DFT results

[r²SCAN ΔSCF] baddeleyite (zirconia), Ga–F defect pair (Ga_Zr–F_O), charge 0, on the O site with 3 Zr at 2.05 to 2.16 Å, atom: Zr with 6 O at 2.04 to 2.25 Å and 1 F at 2.19 Å, 2.2 Å from the defect (remark: such values missed their lab check, which had only other elements): core-level Zr 3d binding-energy shift (relative to the perfect crystal) = 0.28 eV, initial-state part of the Zr 3d shift (relative to the perfect crystal) = 0.26 eV, final-state (screening) part of the Zr 3d shift (relative to the perfect crystal) = 0.02 eV